Calculated properties

Compound	Space group	Theory	Remark	Lowest zone-centre optic mode frequency (negative when imaginary) [cm^-1]
CuAg7	#225	EAM (force field)	-	58.39
Ni3Li	#25	r2SCAN	-	126.7
NbMnGa	#194	r2SCAN	doubtful	84.02
BeMg3S2Se2	R3m	r2SCAN	-	46.17
ordered Sr0.25Ca0.75Cu	#156	PBEsol	-	25.63
Ir2Si	#225	PBEsol	-	160.0
MgPd5Hg2	#139	PBEsol	-	96.25
MnFeGe	#59	PBEsol	-	87.96